First-principles data

MgCu3Al2 (P4/mmm) | r²SCAN | nearest-neighbour Cu–Al distance 2.52 angstrom | nearest-neighbour Mg–Cu distance 2.73 angstrom
Rb2KGdCl6 (Fm-3m) | r2SCAN+rVV10 | electron density-of-states effective mass 23 m_0 | Nc at room temperature 2.8e+21 per cm³ | energy separation to the next conduction band of the same spin 0.06 eV | absolute energy difference between the majority- and minority-spin conduction band edges 0.81 eV | hole effective mass mp* 3.0 m_0 | DOS effective mass m*_DOS (holes) 10 m_0